When neutral Ru on the Ta site in Rh2RuTa (P4/mmm, tetragonal) (pure-element reservoirs, 32-atom supercell) is calculated with DFT-HSE06 (remark: doubtful: it includes the strain energy of another functional's geometry), the formation energy is 3.25 eV.
When a neutral Ni self-interstitial in Al3CuNiPdY3 (P3, trigonal) (pure-element reservoirs, 27-atom supercell) is calculated with DFT-HSE06 (remark: doubtful: it includes the strain energy of another functional's geometry), the formation energy is 0.94 eV.